DFT results

Within r2SCAN, a Cu interstitial in alpha-quartz silicon(IV) oxide (P3221, trigonal) (total magnetization (μB): 0 for q = +1, 1 for q = 0) (remark: one charge is never the lowest (negative U); this method missed its lab check) is found to have a charge-state transition level (+/0) referenced to the VBM of 5.47 eV and a donor ionization energy (+/0) of 1.13 eV.

Si on the Ti site in rutile titanium(IV) oxide was studied in DD-RSH-CAM (remark: a charge may not be stable), where its charge-state transition level (2+/+) referenced to the VBM equals 0.98 eV, its charge-state transition level (2+/+) under the CBM equals 3.09 eV, its charge-state transition level (+/0) referenced to the VBM equals 1.08 eV and its donor ionization energy (+/0) equals 3.00 eV.

Within HISS, a H interstitial neighboring N on the O site in monoclinic hafnium(IV) oxide (P21/c, monoclinic) (on O bonded to 3 Hf at 2.08 Å on average, magnetization 1 μB per cell at charge +3 and 0 μB per cell at charge +2, not the lowest-energy form at charge +3) (remark: it has rearranged away from the named sites; one charge is never the lowest (negative U); the pair isn't bound at some charges; the host itself traps this carrier about as well; this method missed its lab check) is found to have a charge-state transition level (3+/2+) referenced to the VBM of 0.97 eV and a charge-state transition level (3+/2+) under the CBM of 5.61 eV.

Within HSE06, Zn on the Al site in yttrium aluminum garnet (Y3Al5O12) (24d Wyckoff site with 4 oxygen neighbors, average site–O distance 1.77 Å) (remark: a charge may not be stable; the host's gap may be too narrow; not checked against measurements) is found to have a charge-state transition level (3+/2+) referenced to the VBM of 0.13 eV and a charge-state transition level (3+/2+) under the CBM of 6.16 eV.

Cu on the Si site in 4H-carborundum (at a hexagonal (h) Si lattice site, total spin moment 2 μB in the -1 charge state and 1 μB in the -2 charge state) was studied in HISS (remark: this method missed its lab check), where its charge-state transition level (−/2−) referenced to the VBM equals 2.08 eV and its charge-state transition level (−/2−) under the CBM equals 1.60 eV.

Within HSE06, Ti_Se in free-standing monolayer 1T-PtSe2 (remark: the same atoms are lower as another defect; such values missed their lab check) is found to have a charge-state transition level (+/0) referenced to the VBM of -0.13 eV, a donor ionization energy (+/0) of 2.11 eV, a vacuum-referenced (+1/0) charge transition level of -6.27 eV, an acceptor ionization energy (0/−) of 1.31 eV, a charge-state transition level (0/−) under the CBM of 0.67 eV and a vacuum-referenced (0/-1) charge transition level of -4.83 eV.

Cu on the Pb site in tetragonal lead(II) titanate (P4mm, tetragonal) was studied in DD-RSH-CAM (remark: less sure for a partly filled d or f shell; this method missed its lab check), where its acceptor ionization energy (0/−) equals 3.25 eV and its charge-state transition level (0/−) under the CBM equals 0.63 eV.

Within DD-RSH-CAM, an Al interstitial in 2H-tungsten(IV) sulfide (remark: a lower state may be missing; this method missed its lab check) is found to have a charge-state transition level (2+/+) referenced to the VBM of 0.34 eV and a charge-state transition level (2+/+) under the CBM of 1.28 eV.

Se vacancy filled by N2 in a freestanding 2H-WSe2 monolayer was studied in HSE06 (remark: the same atoms are lower as another defect; a charge is only barely stable; such values missed their lab check), where its acceptor ionization energy (0/−) equals 2.00 eV, its charge-state transition level (0/−) under the CBM equals 0.08 eV, its vacuum-referenced (0/-1) charge transition level equals -3.47 eV, its charge-state transition level (−/2−) referenced to the VBM equals 2.45 eV, its charge-state transition level (−/2−) under the CBM equals -0.38 eV and its vacuum-referenced (-1/-2) charge transition level equals -3.02 eV.

O_i in a-In-Zn-O (In:Zn = 1:3) (at a site where it rests at charge 0 as a peroxide ion, with O bonded to Zn at 1.94 Å, In at 2.17 Å, and O bonded to Zn at 1.98 Å, In at 2.24 Å, In at 2.63 Å) was studied in r2SCAN (remark: a learned potential made the glass; not checked against measurements, and a related check on crystals missed; one site in one model; includes a lasting rearrangement of the glass), where its charge-state transition level (0/2−) referenced to the VBM equals 0.49 eV.

Within HSE06, Zr on the Si site in alpha-trisilicon tetranitride (6c Wyckoff site, 4 N neighbors, mean distance 1.74 Å) (remark: less sure for a partly filled d or f shell; the host's gap may be too narrow) is found to have an acceptor ionization energy (0/−) of 4.93 eV and a charge-state transition level (0/−) under the CBM of 1.20 eV.

Ge on the Hf site in ordered Hf0.5Zr0.5O2 (P-1, triclinic) (atomically ordered alloy) was studied in HSE06 (remark: the carriers may be the host's own; a charge may not be stable; the host's gap may be too narrow), where its charge-state transition level (2+/0) referenced to the VBM equals 0.95 eV and its charge-state transition level (2+/0) under the CBM equals 4.50 eV.

Within r2SCAN, a Ru interstitial in wurtzite gallium mononitride (P63mc, hexagonal) (total magnetic moment 1 μB for q = +1 and 0 μB for q = 0, metastable configuration at q = 0) (remark: one charge is never the lowest (negative U); one charge would lose its carrier to a band; this method missed its lab check) is found to have a charge-state transition level (+/0) referenced to the VBM of 2.54 eV and a donor ionization energy (+/0) of -0.18 eV.

Within DD-r2SCAN, O on N's site next to a vacancy of Si in Si2N2O (Cmc21) (in its lowest form at each charge) (remark: not checked against measurements) is found to have a charge-state transition level (+/0) referenced to the VBM of 1.93 eV, a pressure coefficient of the (+1/0) transition level relative to the valence band maximum of -3 meV/GPa and a shift per unit pressure of the (+1/0) trap depth measured from the conduction band edge, E_C − E_T of 66 meV/GPa.

Within r2SCAN+rVV10+SOC, Ni substituting for Te in free-standing monolayer 2H-MoTe2 (remark: such values missed their lab check) is found to have a charge-state transition level (+/0) referenced to the VBM of -0.23 eV, a donor ionization energy (+/0) of 1.27 eV, a vacuum-referenced (+1/0) charge transition level of -5.18 eV, an acceptor ionization energy (0/−) of 0.86 eV, a charge-state transition level (0/−) under the CBM of 0.18 eV and a vacuum-referenced (0/-1) charge transition level of -4.08 eV.

Within DD-RSH-CAM, Ru on the Ga site in zinc-blende gallium monoarsenide (remark: not converged with the cell's size; spin-orbit coupling matters here, and is left out; less sure for a partly filled d or f shell) is found to have an acceptor ionization energy (0/−) of 1.32 eV and a charge-state transition level (0/−) under the CBM of 0.26 eV.